Calculated properties

formula  symmetry  method  result
tetragonal Y2Ni4Ge3P  P4mm  r²SCAN  principal EFG component Vzz at the P site 4.30 ×10²¹ V/m²; ηQ(P) 0.00
tetragonal Sc2Mg2Fe  I4/mmm  r²SCAN  density 3.13 g cm⁻³
tetragonal CsBaPaS4  I4mm  r2SCAN+SOC  spin-splitting energy ΔE (VB) 0.00 meV; VB spin-splitting coefficient α 0.07 eV Å; spin-orbit-induced spin splitting in the conduction band 0.00 meV
In2Mo15Se19  R-3c  r²SCAN  imaginary part of the dielectric constant due to interband transitions at 3 eV 13; imaginary part of the dielectric constant due to interband transitions at 5 eV 12
orthorhombic RbCuZnS2  Cmme  r²SCAN  electron density-of-states effective mass 0.44 m_e; NC (300 K) 7.4e+18 cm^-3; energy separation to the next conduction band 0.24 eV; hole mass 1.5 m_e; hole density-of-states effective mass 3.5 m_e; effective density of states in the valence band at 300 K 1.6e+20 cm^-3
orthorhombic AsO2  Pnma  r2SCAN+rVV10  average net Bader charge per As atom 2.37 e; average net Bader charge per O atom -1.18 e
tetragonal LiLaPdGe2  I-4m2  r²SCAN  ηQ(Pd) 0.00; magnitude of the Pd quadrupole coupling constant 9.28 MHz; highest nuclear quadrupole resonance frequency of palladium 2.78 MHz; principal EFG component Vzz at the Ge site 5.83 ×10²¹ V/m²; ηQ(Ge) 0.63; magnitude of the Ge quadrupole coupling constant 27.6 MHz
orthorhombic Rb5NbS4F2  Amm2  r2SCAN+rVV10 shifted to the HSE06 gap  static refractive index n(0) 1.83; high-frequency relative permittivity 3.35; RI at 589 nm 1.91; long-wavelength birefringence 0.018; birefringence value (Δn) at λ = 589 nm 0.018; Abbe coefficient 13
rhombohedral Na3PdGa3O8  R-3m  r²SCAN  formation energy -1.77 eV per atom
triclinic C9H16N2O3  P-1  r2SCAN+rVV10 shifted to the HSE06 gap  static refractive index n(0) 1.62; high-frequency relative permittivity 2.62; RI at 589 nm 1.64; long-wavelength birefringence 0.140; birefringence value (Δn) at λ = 589 nm 0.151; Abbe coefficient 49
SrCa5Br12  C2/m  r2SCAN+rVV10  mean Sr Bader volume 19.2 Å3; mean Ca Bader volume 13.8 Å3; mean Br Bader volume 41.4 Å3
tetragonal ScMn4Ge6  I-42m  r²SCAN  total magnetic moment per atom 0.00 μB per atom